Computed values

α-cristobalite SiO2(101) surface with a single-silanol density of 4.9 nm⁻², reaction O-WF5* + BH3 → O-WHF4* + BH2F (ligand swap with a co-reactant; following O-H* + WF6 → O-WF5* + HF; the grafted W is bonded to one O of the surface), A = 1.63 nm² per surface cell by RPBE//r2SCAN+rVV10 (remark: not checked against measurements; a higher saddle may lie on the way; a lower path may exist) → activation barrier (from the adsorbed state) 1.14 eV, transition-state energy (relative to the separated reactants) 0.67 eV, reverse barrier (from an intermediate) 0.38 eV, overall barrier (largest rise from any state to a later one, desorption included) 1.14 eV